DFT results

According to MN15, tetragonal OTeZr in P4/nmm, #129 has a calculated band gap of 2.69 eV.